Calculated properties

Formula  Case  Functional  Remark  Quadrupole coupling C_Q of ⁷¹Ga [MHz]  Field-gradient asymmetry η
In-Ga-Zn oxide (amorphous, 2:1:2 metal atomic ratio)  Ga atom (bonded to 5 O at 1.91 to 1.99 Å), quenched sample no. 1, free of defects  r²SCAN  such values missed their lab check; a learned potential made the glass  10.2  0.54